First-principles data

rev-vdW-DF2 gives a bilayer of α-In2Se3 (fourfold side up) on α-In2Se3 (fourfold side down) in AbBcA AcBbA stacking (under a vertical pressure of 8 GPa, sites lettered from the bottom, anions in capitals) (remark: not checked against measurements; rough, as the gap is nearly or fully closed; a layer's own planes slip at some shifts, so it may keep its form only by symmetry; the stacking is a saddle in r2SCAN+rVV10 once the layers' own planes may shear; sensitive to the choice of valence shells) an energy (enthalpy) relative to AbBcA BaCcB stacking of 701.51 meV per unit cell and an interlayer spacing between the facing atomic planes of 3.111 Å.